Simulation summary

TaCoGe (P4/nmm), +0.75% uniaxial strain along [001]; GGA-PBEsol; volume per atom 13.9 A^3/atom